Computed values

According to transition-state theory on rev-vdW-DF2//r2SCAN+rVV10, tetrakis(ethylmethylamido)hafnium adsorbed on β-Si3N4(0001) with 6.0 OH/nm² and 6.0 NH/nm² (1.50 nm² periodic slab, gas held at 10 Pa) (remark: not checked against measurements; the slab has a lower form) has a base-10 logarithm of the equilibrium fractional coverage of the intact adsorbate at 250 °C, without reactions of -7.4. At the scalar-relativistic r2SCAN level, an isolated neutral Sb–Ir atom pair (lowest electronic state found, interaction energy divided by the bare nuclear Coulomb repulsion) (remark: not checked against measurements; lacks spin-orbit coupling, which matters here) shows a screening function at r = 1.1 Å of 0.00388, a screening function at r = 1.2 Å of 0.00273, a screening function at r = 1.3 Å of 0.00191, a screening function at r = 1.4 Å of 0.00130, a screening function at r = 1.5 Å of 0.000849 and a screening function at r = 1.6 Å of 0.000526.